At the r2SCAN level, Ba1 Lu2 O5 Zn1 in Pnma, no. 62 shows an atomic volume of 13.3 Å³ per atom. At the HSE06 level, Ag2 Mg1 Si1 Te4 in I-42m, no. 121 shows an atomic volume of 31.4 Å³ per atom.